Calculated properties

We ran MS-B86bl on ZnCu2I2Cl2 (Cmm2) and found that its electron band mass is 0.30 mₑ. When MoReS3Te (P3m1) (at 6 gigapascals) is calculated with vdW-DF3-opt1, the mean atomic volume is 17 Å^3/atom. When Mg2Cd2STe2Se (Amm2) is calculated with r2SCAN, the mean atomic volume is 30 Å^3/atom. When Ba2Mg2P2O (P63/mmc) is calculated with PBEsol, the lowest optical phonon frequency at Γ (imaginary shown as negative) is 50.87 1/cm, the mean phonon thermal conductivity κph at a temperature of 300 K is 4.832 W/m·K, the lattice thermal conductivity perpendicular to the c axis at 300 K is 5.028 W/m·K, the lattice contribution to the c-axis thermal conductivity at 300 K is 4.438 W/m·K and the Tr(κL)/3 at 300 K with zero isotopic mass variance is 4.904 W/m·K.